Computed values

Formula, System, Theory, Effective coordination number around V, Mean bond length around V [Å], Effective coordination number around Zr, Mean bond length around Zr [Å], Effective coordination number around O, Mean bond length around O [Å]
antipolar Pbca ZrO2 co-doped with 3.12% V on the cation sublattice and 1.56% N on the anion sublattice, "fully relaxed Zr31VO63N supercell, one special quasi-random structure", r²SCAN+rVV10, 3.4, 1.847, 6.8, 2.148, 3.4, 2.144